Computed values

## amorphous InGaZnO4 with 6.9 OH groups/nm², surface Ga atom (bonded to 4 O, and to O of the adsorbate; 2.4 Å below the adsorbate-free surface's top heavy atom) beside intact adsorbed acetic acid, surface coverage 0.86 nm⁻²
r2SCAN ΔSCF on r2SCAN+rVV10 geometries results
remark: its lab check passed, but had no case like this; one small patch, and a learned potential made the glass; the surface is metastable, as it has a lower form
Ga 2p3/2 core-level shift with respect to the substrate line: 0.61 eV
initial-state part of BE(Ga 2p3/2) − BE(substrate Ga 2p3/2): 0.37 eV
final-state contribution to the Ga 2p3/2 core-level shift relative to the substrate peak: 0.24 eV

## amorphous SiO2 with 4.1 OH per nm², reaction O-H* + MoF6 → O-MoF5* + HF at a full inhibitor layer of bis(dimethylamino)dimethylsilane (bound by SiMe2(NMe2)2 + H* → SiC4H12N* + C2H7N; 2.1 per nm²), 1.45 nm² cell
r2SCAN+rVV10 results
remark: one patch of a glass that a learned potential made; the slab has a lower form
H–F distance between the reacting atoms in the transition state: 1.06 Å
Mo–O distance between the reacting atoms in the transition state: 2.11 Å
O–H distance between the reacting atoms in the transition state: 1.31 Å
Mo–F distance between the reacting atoms in the transition state: 2.23 Å

## layer of C atoms adsorbed on Sc/Si-terminated ScSi(010) (lattice constants c < a < b), surface cell area 1.16 nm²
r2SCAN+rVV10//rev-vdW-DF2 results
remark: not checked against measurements; the surface itself rearranges
ΔEf per adsorbate at 12.0 nm^-2 vs. CH4(g) and H2(g), mean: 2.20 eV

## RhGa3 (P42/mnm), r2SCAN structure
LAK results
ballistic conductance per unit area across the (001) plane: 0.145 ×10¹⁵ S/m²
ballistic conductance per unit area across the (100) plane: 0.0979 ×10¹⁵ S/m²
ballistic conductance per unit area across the (110) plane: 0.0979 ×10¹⁵ S/m²
ballistic conductance per unit area across the (101) plane: 0.123 ×10¹⁵ S/m²
ballistic conductance per unit area across the (111) plane: 0.118 ×10¹⁵ S/m²